Relaxed structures from a DFT study of an adatom of Si on free-standing monolayer WSi2N4

They can include metastable forms and reference structures, such as a clean host or a free molecule. Learned potentials proposed many of the starting structures, and made any amorphous part.

A slab (N144Si73W36), relaxed in HSE06:
253
Lattice="17.3367 0 0 -8.6683 15.014 0 0 0 23" pbc="T T F"
N 1.443 0.834 7.085
N 4.333 0.835 7.078
N 7.224 0.835 7.077
N 10.114 0.835 7.078
N 13.004 0.834 7.085
N 15.892 0.83 7.095
N 0 3.333 7.083
N 2.889 3.337 7.077
N 5.779 3.337 7.075
N 8.669 3.337 7.075
N 11.558 3.337 7.077
N 14.448 3.333 7.083
N -1.445 5.838 7.077
N 1.444 5.839 7.076
N 4.334 5.839 7.075
N 7.224 5.839 7.074
N 10.113 5.839 7.075
N 13.003 5.839 7.076
N -2.89 8.342 7.077
N 0 8.342 7.077
N 2.89 8.343 7.076
N 5.779 8.342 7.076
N 8.668 8.342 7.076
N 11.557 8.343 7.076
N -4.336 10.846 7.078
N -1.445 10.845 7.077
N 1.446 10.846 7.078
N 4.337 10.847 7.084
N 7.224 10.846 7.085
N 10.11 10.847 7.084
N -5.783 13.348 7.084
N -2.891 13.347 7.077
N 0.001 13.347 7.077
N 2.893 13.348 7.084
N 5.782 13.348 7.095
N 8.665 13.348 7.095
Si 0 1.666 7.583
Si 2.888 1.669 7.571
Si 5.778 1.669 7.57
Si 8.669 1.669 7.57
Si 11.559 1.669 7.571
Si 14.448 1.666 7.583
Si -1.445 4.17 7.571
Si 1.444 4.17 7.57
Si 4.334 4.171 7.569
Si 7.224 4.171 7.568
Si 10.113 4.171 7.569
Si 13.003 4.17 7.57
Si -2.889 6.674 7.569
Si 0 6.674 7.569
Si 2.889 6.674 7.568
Si 5.779 6.674 7.568
Si 8.668 6.674 7.568
Si 11.558 6.674 7.568
Si -4.335 9.177 7.57
Si -1.445 9.177 7.57
Si 1.445 9.177 7.57
Si 4.335 9.177 7.571
Si 7.224 9.177 7.571
Si 10.112 9.177 7.571
Si -5.781 11.679 7.574
Si -2.89 11.679 7.571
Si 0.001 11.679 7.571
Si 2.891 11.679 7.574
Si 5.781 11.68 7.585
Si 8.666 11.68 7.585
Si -7.226 14.181 7.584
Si -4.336 14.181 7.572
Si -1.445 14.181 7.569
Si 1.446 14.181 7.572
Si 4.337 14.181 7.584
Si 7.224 14.18 7.598
N -0.003 1.662 9.316
N 2.888 1.67 9.305
N 5.778 1.67 9.303
N 8.669 1.67 9.303
N 11.559 1.67 9.305
N 14.45 1.662 9.316
N -1.445 4.173 9.304
N 1.445 4.171 9.304
N 4.334 4.17 9.302
N 7.224 4.17 9.302
N 10.113 4.17 9.302
N 13.002 4.171 9.304
N -2.889 6.674 9.303
N 0 6.674 9.303
N 2.889 6.674 9.302
N 5.779 6.672 9.301
N 8.668 6.672 9.301
N 11.558 6.674 9.302
N -4.334 9.177 9.304
N -1.445 9.177 9.304
N 1.445 9.177 9.304
N 4.334 9.176 9.304
N 7.224 9.175 9.303
N 10.113 9.176 9.304
N -5.78 11.679 9.307
N -2.89 11.679 9.304
N 0 11.679 9.304
N 2.89 11.679 9.307
N 5.784 11.684 9.318
N 8.663 11.684 9.318
N -7.232 14.182 9.317
N -4.335 14.181 9.305
N -1.445 14.181 9.303
N 1.445 14.181 9.305
N 4.342 14.182 9.317
N 7.223 14.178 9.338
W 2.89 0.003 10.547
W 5.779 0.002 10.545
W 8.668 0.002 10.545
W 11.557 0.003 10.547
W -1.445 2.508 10.545
W 1.446 2.504 10.547
W 4.334 2.503 10.547
W 7.224 2.503 10.545
W 10.113 2.503 10.547
W 13.001 2.504 10.547
W -2.89 5.008 10.546
W 0.001 5.008 10.546
W 2.891 5.006 10.544
W 5.779 5.005 10.544
W 8.668 5.005 10.544
W 11.556 5.006 10.544
W -4.335 7.509 10.545
W -1.445 7.509 10.546
W 1.445 7.509 10.545
W 4.334 7.507 10.543
W 7.224 7.506 10.544
W 10.113 7.507 10.543
W -5.779 10.01 10.547
W -2.89 10.011 10.546
W 0 10.011 10.546
W 2.889 10.01 10.547
W 5.78 10.007 10.546
W 8.667 10.007 10.546
W -4.334 12.513 10.547
W -1.445 12.513 10.546
W 1.445 12.513 10.547
W -7.223 12.511 10.552
W 4.333 12.511 10.552
W 7.223 12.519 10.583
W 5.788 15.007 10.579
W 8.659 15.007 10.579
N -0.006 1.677 11.787
N 2.889 1.669 11.792
N 5.779 1.669 11.788
N 8.668 1.669 11.788
N 11.558 1.669 11.792
N 14.453 1.677 11.787
N -1.445 4.176 11.789
N 1.448 4.176 11.788
N 4.335 4.172 11.787
N 7.224 4.171 11.786
N 10.112 4.172 11.787
N 12.999 4.176 11.788
N -2.89 6.676 11.788
N 0.001 6.676 11.788
N 2.89 6.674 11.786
N 5.779 6.672 11.786
N 8.668 6.672 11.786
N 11.557 6.674 11.786
N -4.334 9.176 11.788
N -1.445 9.177 11.788
N 1.444 9.176 11.788
N 4.334 9.171 11.787
N 7.224 9.171 11.788
N 10.113 9.171 11.787
N -5.776 11.677 11.792
N -2.889 11.679 11.788
N -0.001 11.679 11.788
N 2.887 11.677 11.792
N 5.772 11.664 11.791
N 8.675 11.664 11.791
N -7.211 14.183 11.789
N -4.331 14.183 11.787
N -1.445 14.182 11.787
N 1.442 14.183 11.787
N 4.322 14.183 11.789
N 7.223 14.184 11.891
Si 0.032 1.724 13.491
Si 2.893 1.671 13.526
Si 5.78 1.67 13.521
Si 8.667 1.67 13.521
Si 11.554 1.671 13.526
Si 14.415 1.724 13.491
Si -1.445 4.187 13.521
Si 1.456 4.19 13.521
Si 4.337 4.173 13.52
Si 7.224 4.172 13.52
Si 10.11 4.173 13.52
Si 12.991 4.19 13.521
Si -2.891 6.681 13.521
Si 0.001 6.681 13.521
Si 2.892 6.677 13.519
Si 5.78 6.673 13.519
Si 8.667 6.673 13.519
Si 11.555 6.677 13.519
Si -4.333 9.177 13.522
Si -1.445 9.179 13.522
Si 1.444 9.177 13.522
Si 4.33 9.168 13.52
Si 7.224 9.173 13.522
Si 10.117 9.168 13.52
Si -5.775 11.676 13.526
Si -2.888 11.679 13.522
Si -0.001 11.679 13.522
Si 2.886 11.676 13.526
Si 5.762 11.657 13.519
Si 8.685 11.657 13.519
Si -7.207 14.167 13.511
Si -4.326 14.181 13.521
Si -1.445 14.182 13.52
Si 1.437 14.181 13.521
Si 4.318 14.167 13.511
Si 7.224 14.141 13.776
N 1.433 0.837 14.018
N 4.335 0.836 14.017
N 7.224 0.836 14.014
N 10.112 0.836 14.017
N 13.014 0.837 14.018
N 15.892 0.938 14.036
N 2.891 3.341 14.016
N 5.78 3.338 14.014
N 8.667 3.338 14.014
N 11.556 3.341 14.016
N 0.012 3.368 14.018
N 14.435 3.368 14.017
N 4.335 5.84 14.013
N 7.224 5.838 14.013
N 10.112 5.84 14.013
N -1.445 5.85 14.016
N 1.448 5.851 14.016
N 12.999 5.851 14.016
N -2.889 8.346 14.016
N -0.001 8.346 14.016
N 2.886 8.339 14.015
N 5.778 8.338 14.014
N 8.669 8.338 14.014
N 11.561 8.339 14.015
N -4.33 10.844 14.017
N -1.445 10.846 14.016
N 1.44 10.844 14.017
N 4.321 10.825 14.019
N 7.224 10.841 14.012
N 10.126 10.825 14.019
N -5.762 13.347 14.017
N -2.885 13.347 14.015
N -0.005 13.347 14.015
N 2.872 13.347 14.017
N 5.706 13.298 14.011
N 8.742 13.298 14.011
Si 15.892 0.292 15.926

A slab (N144Si73W36, net moment 2 μB), relaxed in HSE06:
253
Lattice="17.3367 0 0 -8.6683 15.014 0 0 0 23" pbc="T T F"
N 1.445 0.834 6.931
N 4.334 0.834 6.929
N 7.224 0.834 6.928
N 10.115 0.834 6.929
N 13.004 0.834 6.931
N 15.893 0.834 6.934
N 0.001 3.335 6.931
N 2.89 3.336 6.929
N 5.78 3.336 6.927
N 8.669 3.336 6.927
N 11.559 3.336 6.929
N 14.448 3.335 6.931
N -1.444 5.837 6.929
N 1.445 5.838 6.929
N 4.335 5.838 6.927
N 7.224 5.838 6.927
N 10.114 5.838 6.927
N 13.004 5.838 6.929
N -2.889 8.34 6.928
N 0.001 8.34 6.928
N 2.89 8.341 6.928
N 5.78 8.341 6.927
N 8.669 8.341 6.927
N 11.559 8.341 6.928
N -4.334 10.843 6.928
N -1.444 10.843 6.928
N 1.446 10.843 6.928
N 4.336 10.844 6.929
N 7.224 10.843 6.929
N 10.113 10.843 6.929
N -5.779 13.346 6.929
N -2.889 13.345 6.928
N 0.001 13.345 6.928
N 2.891 13.346 6.929
N 5.78 13.346 6.931
N 8.669 13.346 6.931
Si 0.001 1.668 7.426
Si 2.89 1.668 7.423
Si 5.78 1.668 7.421
Si 8.669 1.668 7.421
Si 11.559 1.668 7.423
Si 14.448 1.668 7.426
Si -1.444 4.17 7.423
Si 1.446 4.17 7.423
Si 4.335 4.17 7.421
Si 7.224 4.17 7.42
Si 10.114 4.17 7.421
Si 13.003 4.17 7.423
Si -2.889 6.672 7.422
Si 0.001 6.672 7.422
Si 2.89 6.672 7.421
Si 5.78 6.672 7.42
Si 8.669 6.672 7.42
Si 11.559 6.672 7.421
Si -4.333 9.175 7.421
Si -1.444 9.175 7.422
Si 1.446 9.175 7.421
Si 4.335 9.175 7.421
Si 7.224 9.175 7.421
Si 10.114 9.175 7.421
Si -5.778 11.677 7.422
Si -2.889 11.677 7.422
Si 0.001 11.677 7.422
Si 2.89 11.677 7.422
Si 5.78 11.677 7.423
Si 8.669 11.677 7.423
Si -7.223 14.18 7.423
Si -4.334 14.18 7.422
Si -1.444 14.179 7.421
Si 1.446 14.18 7.422
Si 4.335 14.18 7.423
Si 7.224 14.18 7.426
N 0 1.668 9.161
N 2.889 1.669 9.157
N 5.78 1.668 9.154
N 8.669 1.668 9.154
N 11.56 1.669 9.157
N 14.449 1.667 9.16
N -1.444 4.169 9.157
N 1.446 4.168 9.157
N 4.335 4.17 9.154
N 7.224 4.17 9.154
N 10.114 4.17 9.154
N 13.003 4.168 9.157
N -2.889 6.672 9.155
N 0.001 6.672 9.155
N 2.89 6.672 9.155
N 5.78 6.672 9.154
N 8.669 6.672 9.154
N 11.559 6.672 9.154
N -4.333 9.175 9.155
N -1.444 9.175 9.155
N 1.446 9.175 9.155
N 4.335 9.175 9.155
N 7.224 9.175 9.154
N 10.114 9.175 9.154
N -5.778 11.677 9.155
N -2.889 11.677 9.155
N 0.001 11.677 9.155
N 2.891 11.677 9.155
N 5.781 11.678 9.157
N 8.668 11.678 9.157
N -7.224 14.18 9.157
N -4.334 14.18 9.155
N -1.444 14.179 9.155
N 1.446 14.18 9.155
N 4.336 14.18 9.157
N 7.224 14.18 9.161
W 0.001 -0.001 10.402
W 2.891 0 10.398
W 5.78 0 10.397
W 8.669 0 10.397
W 11.558 0 10.398
W 14.448 -0.001 10.402
W -1.444 2.502 10.402
W 1.446 2.502 10.402
W 4.336 2.502 10.397
W 7.225 2.502 10.396
W 10.113 2.502 10.397
W 13.003 2.502 10.401
W -2.889 5.004 10.398
W 0.001 5.004 10.398
W 2.891 5.004 10.397
W 5.78 5.004 10.396
W 8.669 5.004 10.396
W 11.558 5.004 10.397
W -4.333 7.507 10.397
W -1.444 7.507 10.397
W 1.446 7.507 10.397
W 4.335 7.506 10.396
W 7.224 7.506 10.396
W 10.114 7.506 10.396
W -5.778 10.009 10.397
W -2.889 10.009 10.397
W 0.001 10.009 10.397
W 2.89 10.009 10.397
W 5.78 10.008 10.397
W 8.669 10.008 10.397
W -7.223 12.511 10.398
W -4.333 12.511 10.397
W -1.444 12.511 10.397
W 1.446 12.511 10.397
W 4.335 12.511 10.398
W 7.224 12.511 10.402
N 2.893 1.668 11.64
N 5.78 1.668 11.638
N 8.669 1.668 11.639
N 11.556 1.668 11.64
N 14.455 1.664 11.65
N -1.444 4.172 11.64
N 1.447 4.172 11.64
N 4.336 4.171 11.638
N 7.224 4.17 11.638
N 10.113 4.171 11.639
N 13.002 4.172 11.64
N -2.889 6.673 11.639
N 0.001 6.673 11.639
N 2.891 6.673 11.639
N 5.78 6.672 11.638
N 8.669 6.672 11.638
N 11.558 6.673 11.639
N -4.333 9.175 11.639
N -1.444 9.175 11.639
N 1.446 9.175 11.639
N 4.335 9.174 11.639
N 7.224 9.174 11.638
N 10.114 9.174 11.638
N -5.778 11.677 11.639
N -2.889 11.677 11.639
N 0.001 11.677 11.639
N 2.89 11.677 11.64
N 5.779 11.675 11.64
N 8.67 11.674 11.639
N -7.221 14.178 11.639
N -4.333 14.18 11.639
N -1.444 14.18 11.639
N 1.445 14.18 11.639
N 4.333 14.179 11.64
N 7.224 14.187 11.65
N -0.005 1.664 11.65
Si 0.025 1.682 13.38
Si 2.897 1.669 13.374
Si 5.781 1.668 13.373
Si 8.668 1.668 13.373
Si 11.552 1.669 13.374
Si 14.423 1.682 13.378
Si -1.444 4.175 13.373
Si 1.45 4.176 13.374
Si 4.336 4.171 13.373
Si 7.224 4.171 13.372
Si 10.112 4.171 13.373
Si 12.999 4.176 13.374
Si -2.889 6.674 13.374
Si 0.001 6.674 13.374
Si 2.891 6.674 13.373
Si 5.78 6.672 13.372
Si 8.669 6.672 13.372
Si 11.558 6.674 13.373
Si -4.333 9.175 13.373
Si -1.444 9.175 13.373
Si 1.445 9.175 13.373
Si 4.334 9.173 13.373
Si 7.224 9.173 13.373
Si 10.114 9.173 13.373
Si -5.777 11.676 13.374
Si -2.888 11.677 13.373
Si 0 11.677 13.373
Si 2.889 11.676 13.374
Si 5.777 11.671 13.374
Si 8.672 11.671 13.374
Si -7.218 14.177 13.373
Si -4.332 14.179 13.374
Si -1.444 14.179 13.373
Si 1.444 14.179 13.374
Si 4.331 14.177 13.373
Si 7.225 14.151 13.38
N 1.455 0.832 13.86
N 4.339 0.833 13.866
N 7.225 0.833 13.865
N 10.11 0.833 13.866
N 12.995 0.832 13.861
N 15.892 0.834 13.904
N 0.004 3.345 13.861
N 2.892 3.337 13.865
N 5.78 3.336 13.865
N 8.668 3.336 13.865
N 11.557 3.337 13.865
N 14.445 3.344 13.861
N -1.444 5.841 13.866
N 1.447 5.842 13.866
N 4.336 5.839 13.865
N 7.224 5.838 13.865
N 10.113 5.839 13.865
N 13.002 5.842 13.866
N -2.889 8.342 13.866
N 0.001 8.342 13.866
N 2.89 8.341 13.865
N 5.78 8.34 13.865
N 8.669 8.34 13.865
N 11.559 8.341 13.865
N -4.332 10.843 13.866
N -1.444 10.843 13.866
N 1.445 10.843 13.866
N 4.333 10.84 13.866
N 7.225 10.841 13.865
N 10.116 10.84 13.866
N -5.775 13.344 13.866
N -2.888 13.345 13.866
N 0 13.345 13.866
N 2.888 13.344 13.866
N 5.774 13.339 13.861
N 8.676 13.338 13.86
Si 15.905 0.828 16.073

A slab (N144Si73W36, charge -1, net moment 1 μB), relaxed in HSE06:
253
Lattice="17.3367 0 0 -8.6683 15.014 0 0 0 23" pbc="T T F"
N 1.445 0.828 6.885
N 4.334 0.828 6.887
N 7.224 0.828 6.886
N 10.113 0.828 6.887
N 13.002 0.828 6.885
N 15.892 0.834 6.868
N 0 3.332 6.883
N 2.889 3.33 6.886
N 5.779 3.33 6.885
N 8.668 3.33 6.885
N 11.558 3.33 6.886
N 14.447 3.332 6.883
N -1.445 5.834 6.883
N 1.445 5.832 6.884
N 4.334 5.832 6.884
N 7.224 5.832 6.884
N 10.113 5.832 6.884
N 13.002 5.832 6.884
N -2.889 8.335 6.884
N 0 8.335 6.884
N 2.889 8.335 6.883
N 5.779 8.334 6.883
N 8.668 8.334 6.883
N 11.558 8.335 6.883
N -4.334 10.837 6.883
N -1.445 10.838 6.884
N 1.444 10.837 6.883
N 4.333 10.837 6.881
N 7.224 10.837 6.882
N 10.114 10.837 6.882
N -5.778 13.34 6.883
N -2.89 13.34 6.886
N 0 13.34 6.886
N 2.888 13.34 6.883
N 5.774 13.337 6.867
N 8.673 13.337 6.867
Si -0.002 1.661 7.388
Si 2.887 1.661 7.388
Si 5.778 1.661 7.386
Si 8.669 1.661 7.386
Si 11.56 1.661 7.388
Si 14.449 1.661 7.388
Si -1.445 4.164 7.384
Si 1.443 4.163 7.385
Si 4.333 4.163 7.385
Si 7.224 4.164 7.384
Si 10.114 4.163 7.385
Si 13.004 4.163 7.385
Si -2.889 6.667 7.384
Si 0 6.667 7.384
Si 2.889 6.667 7.383
Si 5.779 6.667 7.384
Si 8.668 6.667 7.384
Si 11.558 6.667 7.383
Si -4.335 9.17 7.383
Si -1.445 9.17 7.384
Si 1.445 9.17 7.383
Si 4.334 9.171 7.383
Si 7.224 9.171 7.384
Si 10.113 9.171 7.383
Si -5.78 11.672 7.384
Si -2.89 11.672 7.385
Si 0.001 11.672 7.385
Si 2.891 11.672 7.384
Si 5.779 11.674 7.386
Si 8.668 11.674 7.386
Si -7.226 14.173 7.388
Si -4.336 14.173 7.387
Si -1.445 14.174 7.386
Si 1.447 14.173 7.387
Si 4.336 14.173 7.388
Si 7.224 14.174 7.356
N -0.003 1.664 9.115
N 2.888 1.662 9.118
N 5.778 1.661 9.117
N 8.669 1.661 9.117
N 11.559 1.662 9.118
N 14.45 1.664 9.115
N -1.445 4.167 9.114
N 1.444 4.163 9.116
N 4.334 4.163 9.116
N 7.224 4.163 9.115
N 10.113 4.163 9.116
N 13.003 4.163 9.116
N -2.889 6.668 9.114
N 0 6.668 9.114
N 2.889 6.667 9.114
N 5.779 6.666 9.114
N 8.668 6.666 9.114
N 11.558 6.667 9.114
N -4.334 9.169 9.114
N -1.445 9.17 9.114
N 1.444 9.169 9.114
N 4.335 9.17 9.113
N 7.224 9.168 9.114
N 10.112 9.17 9.113
N -5.778 11.671 9.114
N -2.89 11.672 9.115
N 0 11.672 9.115
N 2.889 11.671 9.114
N 5.777 11.674 9.112
N 8.67 11.674 9.112
N -7.225 14.17 9.115
N -4.337 14.174 9.117
N -1.445 14.174 9.116
N 1.447 14.174 9.117
N 4.336 14.17 9.115
N 7.224 14.174 9.076
W 1.442 2.493 10.361
W 4.332 2.495 10.359
W 7.224 2.495 10.359
W 10.115 2.495 10.359
W 13.005 2.493 10.361
W 15.892 2.495 10.356
W 0 4.998 10.357
W 2.889 4.998 10.357
W 5.779 4.998 10.357
W 8.668 4.998 10.357
W 11.558 4.998 10.357
W 14.447 4.998 10.357
W -1.445 7.501 10.357
W 1.445 7.501 10.357
W 4.335 7.502 10.356
W 7.224 7.502 10.357
W 10.112 7.502 10.356
W 13.002 7.501 10.357
W -2.89 10.004 10.357
W 0 10.004 10.357
W 2.891 10.004 10.356
W 5.781 10.007 10.356
W 8.666 10.007 10.356
W 11.556 10.004 10.356
W -4.336 12.506 10.358
W -1.445 12.506 10.358
W 1.447 12.506 10.358
W 4.337 12.507 10.358
W 7.224 12.535 10.353
W 10.11 12.506 10.358
W -5.786 15.007 10.362
W -2.891 15.007 10.359
W 0.002 15.007 10.359
W 2.896 15.007 10.362
W 5.805 14.993 10.353
W 8.642 14.993 10.353
N 7.223 14.177 11.537
N -0.016 1.651 11.606
N 2.887 1.661 11.602
N 5.778 1.661 11.601
N 8.669 1.661 11.601
N 11.56 1.661 11.602
N 14.463 1.651 11.606
N -1.445 4.167 11.598
N 1.446 4.167 11.599
N 4.334 4.165 11.6
N 7.224 4.164 11.6
N 10.113 4.165 11.6
N 13.001 4.167 11.599
N -2.89 6.668 11.599
N 0 6.668 11.599
N 2.89 6.668 11.598
N 5.779 6.667 11.598
N 8.668 6.667 11.598
N 11.557 6.667 11.598
N -4.335 9.169 11.599
N -1.445 9.17 11.599
N 1.445 9.169 11.599
N 4.335 9.168 11.597
N 7.224 9.17 11.599
N 10.112 9.168 11.597
N -5.779 11.67 11.599
N -2.89 11.671 11.6
N 0 11.671 11.6
N 2.889 11.67 11.598
N 5.783 11.683 11.601
N 8.664 11.683 11.601
N -7.242 14.168 11.608
N -4.335 14.174 11.6
N -1.445 14.173 11.6
N 1.446 14.174 11.6
N 4.353 14.168 11.608
Si 0.003 1.665 13.326
Si 2.883 1.658 13.335
Si 5.776 1.66 13.333
Si 8.671 1.66 13.333
Si 11.564 1.658 13.335
Si 14.444 1.665 13.326
Si -1.445 4.165 13.331
Si 1.446 4.168 13.331
Si 4.333 4.163 13.332
Si 7.224 4.164 13.332
Si 10.114 4.163 13.332
Si 13.001 4.168 13.331
Si -2.89 6.669 13.332
Si 0 6.669 13.332
Si 2.891 6.67 13.331
Si 5.779 6.668 13.33
Si 8.668 6.668 13.33
Si 11.557 6.67 13.331
Si -4.337 9.172 13.331
Si -1.445 9.172 13.332
Si 1.447 9.172 13.331
Si 4.336 9.174 13.328
Si 7.224 9.174 13.331
Si 10.111 9.174 13.328
Si -5.787 11.675 13.332
Si -2.892 11.673 13.332
Si 0.003 11.673 13.332
Si 2.897 11.675 13.332
Si 5.79 11.687 13.326
Si 8.657 11.687 13.327
Si -7.259 14.167 13.338
Si -4.343 14.172 13.332
Si -1.445 14.173 13.333
Si 1.454 14.172 13.332
Si 4.369 14.167 13.338
N 1.438 0.827 13.829
N 4.332 0.827 13.83
N 7.224 0.828 13.83
N 10.115 0.827 13.83
N 13.009 0.827 13.829
N 0.005 3.34 13.822
N 2.889 3.33 13.829
N 5.779 3.33 13.829
N 8.668 3.33 13.829
N 11.558 3.33 13.829
N 14.442 3.34 13.822
N -1.445 5.837 13.828
N 1.447 5.838 13.829
N 4.335 5.833 13.828
N 7.224 5.832 13.828
N 10.112 5.833 13.828
N 13 5.838 13.829
N -2.89 8.338 13.829
N 0.001 8.338 13.829
N 2.891 8.336 13.828
N 5.779 8.335 13.827
N 8.668 8.335 13.827
N 11.556 8.336 13.828
N -4.337 10.839 13.829
N -1.445 10.839 13.829
N 1.447 10.839 13.829
N 4.338 10.835 13.82
N 7.224 10.837 13.832
N 10.109 10.835 13.82
N -5.786 13.342 13.824
N -2.891 13.341 13.83
N 0.002 13.341 13.83
N 2.896 13.342 13.824
N 5.758 13.308 13.918
N 8.689 13.308 13.918
N 15.892 0.907 13.952
Si 7.223 14.135 14.436
Si 15.896 0.636 16.133

A slab (N144Si73W36, charge -1, net moment 3 μB), relaxed in HSE06:
253
Lattice="17.3367 0 0 -8.6683 15.014 0 0 0 23" pbc="T T F"
N 1.444 0.835 6.936
N 4.333 0.834 6.934
N 7.224 0.834 6.932
N 10.114 0.834 6.934
N 13.003 0.834 6.936
N 15.892 0.834 6.939
N 0 3.336 6.936
N 2.889 3.336 6.934
N 5.779 3.336 6.932
N 8.668 3.336 6.932
N 11.558 3.336 6.934
N 14.447 3.336 6.936
N -1.445 5.838 6.934
N 1.445 5.838 6.934
N 4.334 5.839 6.932
N 7.224 5.839 6.932
N 10.113 5.839 6.932
N 13.003 5.838 6.934
N -2.889 8.341 6.933
N 0 8.341 6.933
N 2.89 8.341 6.932
N 5.779 8.341 6.932
N 8.668 8.341 6.932
N 11.558 8.341 6.932
N -4.335 10.844 6.933
N -1.445 10.844 6.933
N 1.445 10.844 6.933
N 4.335 10.844 6.934
N 7.224 10.844 6.934
N 10.112 10.844 6.934
N -5.78 13.346 6.934
N -2.89 13.346 6.933
N 0 13.346 6.933
N 2.89 13.346 6.934
N 5.78 13.346 6.936
N 8.668 13.346 6.936
Si 0 1.668 7.44
Si 2.889 1.669 7.437
Si 5.779 1.668 7.434
Si 8.668 1.668 7.434
Si 11.558 1.669 7.437
Si 14.447 1.668 7.44
Si -1.445 4.17 7.437
Si 1.445 4.17 7.437
Si 4.334 4.171 7.434
Si 7.224 4.171 7.434
Si 10.113 4.171 7.434
Si 13.002 4.17 7.436
Si -2.889 6.673 7.435
Si 0 6.673 7.435
Si 2.89 6.673 7.434
Si 5.779 6.673 7.434
Si 8.668 6.673 7.434
Si 11.558 6.673 7.434
Si -4.334 9.175 7.435
Si -1.445 9.175 7.435
Si 1.445 9.175 7.435
Si 4.334 9.175 7.434
Si 7.224 9.175 7.434
Si 10.113 9.175 7.434
Si -5.779 11.678 7.435
Si -2.89 11.678 7.435
Si 0 11.678 7.435
Si 2.89 11.678 7.435
Si 5.779 11.678 7.437
Si 8.668 11.678 7.437
Si -7.224 14.18 7.437
Si -4.334 14.18 7.435
Si -1.445 14.18 7.435
Si 1.445 14.18 7.435
Si 4.335 14.18 7.437
Si 7.224 14.18 7.44
N 0 1.666 9.171
N 2.889 1.671 9.167
N 5.777 1.668 9.164
N 8.669 1.667 9.164
N 11.56 1.671 9.167
N 14.446 1.668 9.171
N -1.444 4.171 9.167
N 1.443 4.169 9.167
N 4.335 4.169 9.164
N 7.225 4.172 9.163
N 10.111 4.171 9.164
N 13.003 4.167 9.167
N -2.891 6.673 9.165
N 0.001 6.671 9.165
N 2.89 6.674 9.164
N 5.777 6.673 9.163
N 8.669 6.671 9.163
N 11.559 6.674 9.164
N -4.333 9.174 9.164
N -1.444 9.177 9.164
N 1.443 9.175 9.164
N 4.335 9.174 9.164
N 7.225 9.177 9.164
N 10.111 9.175 9.164
N -5.778 11.679 9.165
N -2.891 11.678 9.164
N 0.001 11.676 9.164
N 2.891 11.679 9.165
N 5.779 11.679 9.167
N 8.667 11.677 9.167
N -7.226 14.181 9.167
N -4.334 14.179 9.165
N -1.444 14.181 9.164
N 1.443 14.18 9.165
N 4.336 14.179 9.167
N 7.225 14.182 9.171
W 0.001 0 10.41
W 2.89 0 10.406
W 5.779 0 10.405
W 8.668 0 10.405
W 11.557 0 10.406
W 14.446 0 10.41
W -1.445 2.503 10.41
W 1.444 2.502 10.411
W 4.335 2.503 10.405
W 7.224 2.503 10.404
W 10.113 2.503 10.405
W 13.003 2.502 10.41
W -2.89 5.005 10.406
W 0.001 5.005 10.406
W 2.89 5.005 10.405
W 5.779 5.005 10.404
W 8.668 5.005 10.404
W 11.557 5.005 10.405
W -4.334 7.507 10.405
W -1.445 7.507 10.405
W 1.445 7.507 10.405
W 4.334 7.507 10.404
W 7.224 7.507 10.404
W 10.113 7.507 10.404
W -5.779 10.009 10.405
W -2.889 10.009 10.405
W 0 10.009 10.405
W 2.889 10.009 10.405
W 5.779 10.009 10.405
W 8.668 10.009 10.405
W -7.223 12.511 10.406
W -4.334 12.512 10.405
W -1.445 12.512 10.405
W 1.445 12.512 10.405
W 4.334 12.511 10.406
W 7.224 12.512 10.411
N 2.893 1.67 11.646
N 5.778 1.669 11.645
N 8.669 1.667 11.645
N 11.556 1.67 11.646
N -1.444 4.174 11.646
N 1.445 4.173 11.646
N 4.336 4.17 11.645
N 7.225 4.172 11.644
N 10.11 4.171 11.645
N 13.002 4.171 11.646
N -2.892 6.674 11.646
N 0.001 6.672 11.646
N 2.891 6.675 11.645
N 5.777 6.673 11.644
N 8.669 6.671 11.644
N 11.558 6.675 11.645
N -4.333 9.174 11.645
N -1.444 9.177 11.645
N 1.443 9.175 11.645
N 4.335 9.173 11.645
N 7.225 9.176 11.645
N 10.111 9.175 11.645
N -5.778 11.678 11.646
N -2.891 11.678 11.645
N 0.001 11.676 11.645
N 2.89 11.678 11.646
N 5.776 11.675 11.646
N 8.67 11.673 11.646
N -7.223 14.179 11.646
N -4.333 14.178 11.646
N -1.444 14.181 11.645
N 1.442 14.18 11.646
N 4.333 14.177 11.646
N -0.008 1.662 11.657
N 14.454 1.664 11.657
N 7.225 14.191 11.657
Si 0.027 1.684 13.382
Si 2.897 1.669 13.377
Si 5.781 1.669 13.375
Si 8.667 1.669 13.375
Si 11.55 1.669 13.377
Si 14.42 1.684 13.381
Si -1.445 4.176 13.375
Si 1.45 4.177 13.377
Si 4.336 4.172 13.375
Si 7.224 4.171 13.375
Si 10.111 4.172 13.375
Si 12.998 4.177 13.377
Si -2.89 6.675 13.376
Si 0 6.675 13.376
Si 2.891 6.674 13.375
Si 5.779 6.673 13.375
Si 8.668 6.673 13.375
Si 11.557 6.674 13.375
Si -4.334 9.175 13.375
Si -1.445 9.176 13.376
Si 1.444 9.175 13.375
Si 4.334 9.174 13.375
Si 7.224 9.173 13.375
Si 10.114 9.174 13.375
Si -5.777 11.676 13.376
Si -2.889 11.677 13.376
Si 0 11.677 13.376
Si 2.888 11.676 13.376
Si 5.776 11.67 13.377
Si 8.671 11.67 13.377
Si 7.224 14.148 13.381
Si -7.219 14.177 13.376
Si -4.332 14.179 13.376
Si -1.445 14.18 13.375
Si 1.443 14.179 13.376
Si 4.329 14.177 13.375
N 1.454 0.832 13.871
N 4.338 0.833 13.877
N 7.224 0.834 13.876
N 10.109 0.834 13.877
N 12.994 0.832 13.871
N 15.892 0.834 13.928
N 0.003 3.345 13.871
N 2.891 3.338 13.875
N 5.78 3.337 13.875
N 8.668 3.337 13.875
N 11.556 3.338 13.875
N 14.445 3.345 13.871
N -1.445 5.842 13.876
N 1.446 5.842 13.877
N 4.335 5.839 13.875
N 7.224 5.839 13.875
N 10.113 5.839 13.875
N 13.001 5.842 13.877
N -2.889 8.342 13.876
N 0 8.342 13.876
N 2.889 8.341 13.876
N 5.779 8.34 13.875
N 8.669 8.34 13.875
N 11.558 8.341 13.876
N -4.333 10.843 13.876
N -1.445 10.844 13.876
N 1.444 10.843 13.876
N 4.332 10.841 13.877
N 7.224 10.841 13.876
N 10.116 10.841 13.877
N -5.776 13.344 13.876
N -2.888 13.345 13.876
N -0.001 13.345 13.876
N 2.887 13.344 13.876
N 5.773 13.339 13.871
N 8.674 13.339 13.871
Si 15.892 0.835 16.068
